Calculations on Ni_{Zr} in Zr3O (zirconium oxide) in P6_322 (1 in every 18 substituted) with DFT (LDA) yield a D(E) averaged from about 0.4 eV below to about 0.4 eV above EF of 0.746 states/eV per atom.